Simulation summary

Si7C (space group No. 115), -2.4% equibiaxial strain in (110) by HSE06 -> volume per atom 16.7 Å3/atom